DFT results

plumbous oxide (PbO) in P2<sub>1</sub>2<sub>1</sub>2<sub>1</sub>, orthorhombic, (010) face, d<sub>slab</sub> = 8.2 Å; HISS; electron affinity (EA): 1.88 eV
La<sub>2</sub>NiIn<sub>10</sub> in I4/mmm, tetragonal, neutral In on the La site, simulation box of 26 atoms; DFT (PBEsol) (remark: doubtful); density of states within about 0.4 eV of the Fermi energy: 0.399 states/eV per atom